Task: estimate the DFT (r2SCAN) result for orthorhombic Bi3KO4Cl2 (Amm2).
Answer: calculated least direct gap 3.06 eV and calculated band gap with spin-orbit coupling 2.58 eV

Task: estimate the DFT (r2SCAN) result for orthorhombic Al2Mg3Sc2 (Cmmm).
Answer: electrons per atom (filled shells, Sc 3d) 2.1, band centre from the Fermi level (filled shells, Sc 3d) -1.34 eV, electrons per atom (filled shells, Al 3p) 2.6 and band centre from the Fermi level (filled shells, Al 3p) -2.75 eV

Q: What does DFT (r2SCAN) give for La5Pb4 (Pnma)?
A: The mean Bader charge (La) is 1.37 e and the mean Bader charge (Pb) is -1.71 e.

Q: What does DFT (r2SCAN) give for CuSb3(PO4)6 (R3)?
A: The bulk modulus is 74 GPa.

Q: What does DFT (r2SCAN) give for orthorhombic InLaGe (Cmcm)?
A: The volume is 27.8 Å³ per atom.

Q: What does DFT (r2SCAN) give for orthorhombic TaO5P (Pnma)?
A: The bulk modulus is 162 GPa.

Q: What does DFT (r2SCAN) give for monoclinic MgScLa3 (C2/m)?
A: The resistivity times mean free path along worst axis is 36.9 ×10⁻¹⁶ Ω m² and the spin polarisation of current is -2 %.

Task: estimate the DFT (r2SCAN) result for La (Im-3m).
Answer: permittivity at 633 nm (ε1) -12 and permittivity at 633 nm (ε2) 22

Task: estimate the r²SCAN+U+rVV10 result for orthorhombic VTl2Br4 (Pbam).
Answer: electron effective mass 0.52 electron masses

Task: estimate the r²SCAN+rVV10 shifted to the HSE06 gap result for tetragonal AlTlSe2 (I4/mcm).
Answer: calculated onset above band gap 0.88 eV, onset of direct absorption at 10 per μm 2.82 eV, direct absorption at 589 nm 2.1 per μm and efficiency of an ideal solar cell 0.5 μm thick by direct absorption 12.2 %

Q: What does r²SCAN+rVV10 give for triclinic C14H12Cl2F3NO5 (P1)?
A: The electrons per atom (filled shells, N 2p) is 3.8, the band centre from the valence band top (filled shells, N 2p) is -5.01 eV, the electrons per atom (filled shells, Cl 3p) is 5.0, the band centre from the valence band top (filled shells, Cl 3p) is -2.69 eV, the electrons per atom (filled shells, F 2p) is 5.3 and the band centre from the valence band top (filled shells, F 2p) is -5.83 eV.

Q: What does hybrid DFT (HSE06) give for RbMg3CdSb3 (Pmm2)?
A: The calculated least direct gap is 1.23 eV, the calculated band gap with spin-orbit coupling is 1.03 eV and the calculated least direct gap with spin-orbit coupling is 1.04 eV.

Q: What does DFT (r2SCAN) give for cubic Ti4Pd3CaO12 (Im-3)?
A: The electron effective mass is 1.50 electron masses.

Task: estimate the DFT (r2SCAN) result for cubic HfSb (P2_13).
Answer: mean Bader basin volume (Hf) 16.5 Å³ and mean Bader basin volume (Sb) 27.7 Å³

Task: estimate the DFT (r2SCAN) result for MgPt2Au (P4/mmm).
Answer: colour CIELAB (L*) 81, colour CIELAB (a*) 4, colour CIELAB (b*) -2 and colour CIELAB (C*) 4

Task: estimate the DFT (r2SCAN) result for hexagonal VTiCAs (P6_3mc).
Answer: interband ε2 (0.5 eV) 66, interband ε2 (0.75 eV) 52, interband ε2 (1 eV) 44, interband ε2 (1.25 eV) 37, interband ε2 (1.5 eV) 27 and interband ε2 (2 eV) 21

Q: What does DFT (r2SCAN) give for CaAl2Ge2 (P63/mmc)?
A: The bulk modulus is 63 GPa.

Task: estimate the DFT (r2SCAN) result for orthorhombic Al4AuNiY2 (Amm2).
Answer: bulk modulus 97 GPa

Task: estimate the DFT (r2SCAN) result for tetragonal Ni9CrHf2 (P4/mmm).
Answer: plasma frequency 2.57 eV, rms Fermi velocity 2.06 ×10⁵ m/s, resistivity times mean free path 25.4 ×10⁻¹⁶ Ω m², lowest plasma frequency 2.14 eV, highest plasma frequency 2.77 eV and resistivity times mean free path along best axis 20.2 ×10⁻¹⁶ Ω m²

Q: What does hybrid DFT (HSE06) give for triclinic C36H34N2 (P-1)?
A: The calculated band gap is 2.87 eV.

Q: What does DFT (r2SCAN) give for orthorhombic NpCeN3 (Pnma)?
A: The sizes of spin moments (with spin-orbit coupling, Ce) is 0.71 μB, the sizes of spin moments (with spin-orbit coupling, Np) is 1.10 μB and the net spin moment (with spin-orbit coupling) is 1.90 μB per formula unit.

Q: What does DFT (r2SCAN) give for tetragonal Ga4MgBa2Ge3 (P-4m2)?
A: The nearest neighbours (Ga–Ge) is 2.60 Å, the nearest neighbours (Mg–Ga) is 2.75 Å and the nearest neighbours (Ba–Ga) is 3.50 Å.

Q: What does r²SCAN+rVV10 give for monoclinic Zr2HfS6 (C2/m)?
A: The volume is 22.7 Å³ per atom.

Q: What does DFT (r2SCAN) give for tetragonal In8Ag4Sr (I4/mmm)?
A: The elastic constant (C11) is 82.8 GPa, the elastic constant (C12) is 51.5 GPa, the elastic constant (C13) is 41.8 GPa, the elastic constant (C33) is 83.2 GPa, the elastic constant (C44) is 17.4 GPa and the elastic constant (C66) is 17.8 GPa.